Computed values

crystal  symmetry  case  method  (0001) out-of-plane strain [%]
AlGa3N4  No. 166  (0001) biaxial strain, ε = +1.5%  DFT (PBE)  -0.370
Bi2Te3-type indium(III) telluride  -  (0001) biaxial strain, ε = +1.2%  PBE+D3(BJ)  -1.305
Zr5C2N3  No. 166  (0001) biaxial strain, ε = -1.5%  DFT (PBE)  0.951
FeAuOS  No. 160  (0001) biaxial strain, ε = -1.2%  rev-vdW-DF2  1.218